DFT results

When bis(ethylcyclopentadienyl)ruthenium adsorbed on β-Si3N4(0001) slab with surface densities of 6.0 nm⁻² for Cl and 6.0 nm⁻² for NH (surface cell area 1.50 nm²) is calculated with r²SCAN+rVV10 (remark: not checked against measurements), the adsorption energy of the intact molecule, negative when bound is -0.57 eV.
When the reaction Ge-H* + SnCl4 → Ge-SnCl3* + HCl on Ge(100)-(2×1):H with one H per dimer atom (cell footprint 1.28 nm², gas pressure set to 10 Pa) is calculated with transition-state theory on r²SCAN+rVV10 (remark: this method missed its lab check on sticking probabilities; an approximate top, which may be no true saddle), the log10 of the pre-exponential factor for the reaction from the adsorbed state in s⁻¹ at 250 °C is 13.0 and the log10(k/s⁻¹) from the adsorbed state at 250 °C is 2.8.
When the reaction [C3H4F3S]* + Ru(EtCp)2 → EtCp* + [C3H4F3S]Ru(EtCp) (Ru(EtCp)2 = bis(ethylcyclopentadienyl)ruthenium) at a full inhibitor layer of CF3C2H4SH (bound by CF3C2H4SH → C3H4SF3* + ½ H2; 5.7 per nm²) on clean Ru(0001) (cell footprint 1.57 nm², gas pressure set to 10 Pa) is calculated with transition-state theory on rev-vdW-DF2//r²SCAN+rVV10 (remark: not checked against measurements; an inhibitor lifts off the surface, over an unknown barrier; from a constrained structure, not a true saddle; includes a rearrangement of the surface; its electronic state is in doubt; the top may be a constrained point on the way into the layer; with estimated vibrations), the log10(k/s⁻¹) from the adsorbed state at 250 °C is -58.1.
We ran RPBE//r²SCAN+rVV10 on the reaction O-H* + Ru(EtCp)2 → O-Ru(EtCp)* + EtCpH (Ru(EtCp)2 = bis(ethylcyclopentadienyl)ruthenium) on disordered RuO2 layer on Ru(0001), with 3.8 OH per nm² (a model of ruthenium's native oxide) (surface cell area 1.57 nm²) (remark: r2SCAN+rVV10 missed its lab check on barriers; a lower path may exist; its electronic state is in doubt; one patch of a glass that a learned potential made) and found that its surface reaction barrier starting from the adsorbed state is 2.01 eV and its transition-state level, with the zero of energy at the separated reactants is 2.53 eV.
We ran rev-vdW-DF2//r²SCAN+rVV10 on the reaction hexyne → C6H9* + H* (by C-H scission, on the surface's metal atoms; hexyne = 3-hexyne) on clean distorted cubic-phase TaN(100) (surface cell area 1.54 nm²) (remark: r2SCAN+rVV10 missed its lab check on barriers; a structure isn't fully relaxed; its electronic state is in doubt; the ideal slab's distortion is peculiar to this cell) and found that its surface reaction barrier starting from the adsorbed state is 1.17 eV and its transition-state level, with the zero of energy at the separated reactants is -0.90 eV.
We ran optB88-vdW//r²SCAN+rVV10 on a full inhibitor layer of CF3C2H4SH (bound by CF3C2H4SH → C3H4SF3* + ½ H2) on clean TiN(100) surface (1.78 nm² slab cell, inhibitor loading 5.6 molecules/nm²) (remark: r2SCAN+rVV10 missed its lab check on layers' densities and losses; its electronic state is in doubt; the full layer is bonded otherwise than a lone molecule) and found that its mean reaction energy per molecule is -1.42 eV.
We ran transition-state theory on r²SCAN+rVV10 (no better than guessing on published processes) on the initial uptake of Si2H6 with no inhibitor on bare Ge(100), with buckled dimers (p(2×2)) versus amorphous SiO2 with 4.1 OH per nm² (precursor at 10 Pa) (remark: this method missed its lab check on sticking probabilities; first steps on ideal surfaces, not a film's selectivity; one patch of a glass that a learned potential made; the limits are for a further step that takes 1 s or no time; the slab has a lower form; this approach missed its lab check on selectivity; uptake on bare Ge is rough) and found that its decadic logarithm of the rate of uptake on adsorbate-free Ge normalised to that on SiO2 (lower bound, 400 °C) is 6.9, its decadic logarithm of the rate of uptake on adsorbate-free Ge normalised to that on SiO2 (lower bound, 500 °C) is 5.0, its decadic logarithm of the rate of uptake on adsorbate-free Ge normalised to that on SiO2 (lower bound, 600 °C) is 4.1, its upper limit at 400 °C of log10(uptake rate on bare Ge / uptake rate on SiO2) is 8.7, its upper limit at 500 °C of log10(uptake rate on bare Ge / uptake rate on SiO2) is 7.7 and its upper limit at 600 °C of log10(uptake rate on bare Ge / uptake rate on SiO2) is 6.9.
When the reaction [C4H9S]* + MoCl5 → Cl* + [C4H9S]MoCl4 at a full inhibitor layer of butanethiol (bound by BuSH → C4H9S* + ½ H2; 5.4 per nm²) on clean Pt(111) (cell footprint 1.67 nm², gas pressure set to 10 Pa) is calculated with transition-state theory on r²SCAN+rVV10 (remark: not checked against measurements; a lower path may exist; each molecule is taken to wait as the bound ion; from a constrained structure, not a true saddle; the top may be a constrained point on the way into the layer; with estimated vibrations), the decadic logarithm of the reverse reaction rate constant, k in s⁻¹, at 400 °C is 0.6 and the base-10 logarithm of the reactive sticking coefficient, 400 °C is -9.9.